[r2SCAN] 4H-SiC (P63mc), B on C's site next to O on C's site, 4H polytype, charge +1, on the C site with 4 Si at 1.89 Å and the C site with 4 Si at 1.88 to 1.90 Å (remark: such values missed their lab check): initial-state C 1s binding-energy shift from the perfect crystal (mean over 2 atoms 3.4 Å from the defect's centre) = 0.65 eV, initial-state C 1s binding-energy shift from the perfect crystal (one atom 3.8 Å from the defect's centre) = 0.57 eV, initial-state C 1s binding-energy shift from the perfect crystal (mean over 2 atoms 4.0 Å from the defect's centre) = 0.64 eV, initial-state C 1s binding-energy shift from the perfect crystal (mean over 2 atoms 4.4 Å from the defect's centre) = 0.55 eV